Calculated properties

When the gas-phase protolysis WCl4I2 + HI → WCl3I3 + HCl is calculated with PBE0-D3(BJ) on a saddle from the learned potential OrbMol-v2 (remark: not checked against measurements; DFT didn't confirm this saddle), the Eel(TS) − ΣE_el(isolated reactants) for the singlet path is 92.7 kJ/mol.
We ran PW6B95-D3(BJ) on a saddle from the learned potential OrbMol-v2 on the exchange reaction WO2Cl2(g) + Al(C2H5)3(g) → WO2(C2H5)Cl(g) + Al(C2H5)2Cl(g) (remark: not checked against measurements; DFT didn't confirm this saddle) and found that its Eel(TS) − ΣE_el(isolated reactants) for the singlet path is -67.0 kJ/mol.
We ran r2SCAN-D4 on a saddle from the learned potential OrbMol-v2 on the gas-phase protolysis RuCl4 + HBr → RuBrCl3 + HCl (remark: not checked against measurements; DFT didn't confirm this saddle; a ground state's spin is unsure) and found that its Eel(TS) − ΣE_el(isolated reactants) for the singlet path is 28.9 kJ/mol.
When the exchange reaction RhF6(g) + Al(C2H5)3(g) → Rh(C2H5)F5(g) + Al(C2H5)2F(g) is calculated with PW6B95-D3(BJ) on a saddle from the learned potential OrbMol-v2 (remark: not checked against measurements; DFT didn't confirm this saddle), the transition-state electronic energy relative to the separated reactants (quartet path) is -278.0 kJ/mol.
We ran r2SCAN-D4 on a saddle from the learned potential OrbMol-v2 on the gas-phase oxidative-addition pathway from MoI4 + Si2H6 to Mo(SiH3)2I4 (remark: not checked against measurements; DFT didn't confirm this saddle) and found that its TS electronic energy relative to the isolated reactants (singlet surface, step 2 of 2) is 92.0 kJ/mol.
When the gas-phase addition pathway from RuOF4 + SiH4 to RuH(SiH3O)F4 is calculated with r2SCAN-D4 on a saddle from the learned potential OrbMol-v2 (remark: not checked against measurements; DFT didn't confirm this saddle), the Eel(TS) − ΣE_el(isolated reactants) for the singlet path is 73.0 kJ/mol.
When the gas-phase abstraction NbH3Cp2 + O → NbH2Cp2 + OH is calculated with ωB97M-V on a saddle from the learned potential OrbMol-v2 (remark: not checked against measurements; DFT didn't confirm this saddle), the E(TS) − E(separated reactants), triplet path is -6.3 kJ/mol.
We ran PBE0-D3(BJ) on a saddle from the learned potential OrbMol-v2 on the exchange reaction Al(C2H5)2(CH3)(g) + Zn(C2H5)2(g) → Al(C2H5)3(g) + Zn(C2H5)(CH3)(g) (remark: not checked against measurements; DFT didn't confirm this saddle) and found that its Eel(TS) − ΣE_el(isolated reactants) for the singlet path is -64.6 kJ/mol.
When the gas-phase oxidative-addition pathway from CoCl2 + CH3OH to CoH(CH3O)Cl2 is calculated with PW6B95-D3(BJ) on a saddle from the learned potential OrbMol-v2 (remark: not checked against measurements; DFT didn't confirm this saddle), the transition-state electronic energy relative to the separated reactants (quartet path) is 220.3 kJ/mol.
When the protolysis reaction ZrF4(g) + (CH3)2NNH2(g) → Zr(CH3N(CH3)NH)F3(g) + HF(g) is calculated with PW6B95-D3(BJ) on a saddle from the learned potential OrbMol-v2 (remark: not checked against measurements; DFT didn't confirm this saddle), the Eel(TS) − ΣE_el(isolated reactants) for the singlet path is 22.4 kJ/mol.
We ran PBE0-D3(BJ) on a saddle from the learned potential OrbMol-v2 on the homogeneous gas-phase protolytic reaction between Nb(OH)3Cl2 and H2O producing Nb(OH)4Cl and HCl (remark: not checked against measurements; DFT didn't confirm this saddle) and found that its TS electronic energy relative to the isolated reactants (singlet surface, step 2 of 2) is -9.6 kJ/mol.
We ran PBE0-D3(BJ) on a saddle from the learned potential OrbMol-v2 on the homogeneous gas-phase protolytic reaction between MoH2Cl3 and H2 producing MoH3Cl2 and HCl (remark: not checked against measurements; DFT didn't confirm this saddle) and found that its ΔEel(TS) vs. isolated reactants for the S = 1/2 path is 93.3 kJ/mol.